DFT results

- monoclinic Cu3Sc2AlO6 (#12): SCAN (remark: doubtful: it includes the strain energy of another functional's geometry) CuAlO2–CuScO2 mixing energy (R-3m endmembers as reference) 32.50 meV per atom